RPBE//rev-vdW-DF2 gives the reaction SiBrCH3* → CH3* + SiBr* on Si-terminated NbSi2(10-12) an activation barrier relative to the adsorbed reactant of 1.13 eV.

RPBE//r²SCAN+rVV10 gives the etch step (*O)3SiF + HF(g) → (*O)2SiF2 + *OH (HF breaking the Si-O back bond) on amorphous SiO2 with 1.4 × 10¹⁴ free OH groups/cm² (reacting Si: initial d(Si-F) = 1.58 Å, d(Si-O) = 1.62, 1.64, 1.66 Å, 1.66 Å bond broken, 1.45 nm² supercell) (remark: not checked against measurements; one patch of a glass that a learned potential made; one site of one small amorphous model; the surface is metastable, as it has a lower form) an adsorption energy E_ads before reaction (negative = exothermic) of -0.14 eV, a product energy relative to the separated reactants of -1.33 eV and an E(product) − E(separated reactants) at the best site found of -1.38 eV.

harmonic transition-state theory on rev-vdW-DF2 gives the reaction CH3O* → HCHO* + H* on Si-terminated PtSi(011) (axes b < a < c) (remark: this method missed its lab check on barriers) a lg(k_fwd/s⁻¹) at 200 °C of -0.9, a lg(k_fwd/s⁻¹) at 300 °C of 1.4, a lg(k_fwd/s⁻¹) at 400 °C of 3.0 and a log₁₀(k_−1/s⁻¹), reverse step, per site with θ = 1 for each reacting adsorbate, T = 300 °C of 3.1.

r²SCAN with half a core hole predicts that an O atom (neighbours Ga at 1.83 Å (which has 4 O), In at 2.09 Å (5 O), In at 2.15 Å (5 O); 3.02 Å from the defect) at an O vacancy (charge 0; the missing O was bonded to 3 In and 1 Ga; nearest metals Ga at 1.5 Å, In at 1.8 Å, In at 2.4 Å, In at 3.3 Å and Ga at 3.3 Å) in In-Ga-O in the amorphous phase (In:Ga at. ratio 3:1) (1 eV broadening applied, energy calibrant: measured ZnO peak) (remark: not checked against measurements; a learned potential made the glass) has an O K-edge absorption intensity at the top of peak 1 of 3 (as a cross section) of 0.84 Mb, a σ_peak (O K-edge, 2nd of 3 peaks) of 1.01 Mb and a σ_abs at the 3rd of 3 O K-edge peaks of 0.41 Mb.